With HSE06, we obtain for oxygen vacancy (V_O) close to the interface between amorphous HfO2 and amorphous Al2O3 (1.0 Å from interface 2 in a-Al2O3, coordinated by 2 Al and 1 Hf) (remark: one site in one model) a total spin moment in charge state +1 of 1 μB, a nearest Al–Al spacing across the vacancy for q = +1 of 3.17 Å and a largest Hirshfeld atomic magnetic moment, on Hf, in charge state +1 of 0.32 μB.
Calculations on the reaction Ru(Me-amd)2(CO)2* → Ru(Me-amd)2(CO)* + CO* on Ru(0001) precovered with 5.0 H per nm² (1.59 nm² cell, Me-amd: N,N'-dimethylacetamidinate) with rev-vdW-DF2 (remark: this method missed its lab check on clean surfaces' barriers; the search may have missed a lower arrangement of the layer) yield an activation energy from the adsorbed reactant of 0.62 eV, a TS energy vs. gas-phase reactant of -3.00 eV and a coverage-induced shift of the transition-state energy from its clean-surface value, both relative to the gas phase of 0.21 eV.
With PBEsol, we obtain for P42/nmc-phase Hf0.5Zr0.5O2 whose cation sites are 6.25% Er and whose O sites are 1.56% vacant, the vacancies compensating the dopant (σ = 0, single SQS configuration, Hf15Zr15Er2O63) (remark: the same calculation in r2SCAN+rVV10 missed its lab check) a mean static relative permittivity at constant strain of 49.3, an ε_min^S (static, smallest principal value) of 22.0, a median principal value of the static relative permittivity tensor, constant strain of 57.2 and a highest principal component of the static clamped-strain permittivity of 68.7.
Calculations on the reaction PH3(g) → PH2* + H* (dissociative adsorption; PH2 goes to the Si rest atom and H to the Si adatom) at an adatom and the nearest rest atom (bare Si and bare Si) on clean Si(111)-2×2 with adatoms (1.54 nm² cell) with rev-vdW-DF2//r2SCAN+rVV10 (remark: not checked against measurements; the path was followed in a higher electronic state; the surface has already gained unpaired spins) yield a ΔE_ads before reaction (negative if bound) of -0.39 eV.